Simulation summary

compound; symmetry; theory; remark; formation energy referenced to the Fm-3m phases of MgO and CdO [meV atom⁻¹]
Mg3CdO4; Pm-3m; DFT (r2SCAN); doubtful; 152.6
MgCdO2; P4/mmm; DFT-PBE; -; 136.7